First-principles data

* HfSeTe (P-3m1, no. 164), nanosheet, 1 layer: vdW-DF2 (remark: doubtful) ionization energy 4.98 eV
* RbAgH2Br4(010) surface (I222, no. 23), 4.0 Å film: HISS ionization energy 7.33 eV